Calculations on orthorhombic Sc3Fe2Si3 in Cmcm (+2.25% shear, axes [100] and [010]) with DFT (LDA) yield a density of states within about 0.4 eV of the Fermi energy of 0.644 states/eV per atom, a strain energy per atom of 2.461 meV atom⁻¹ and a shearing stress (τ) of 2.349 GPa.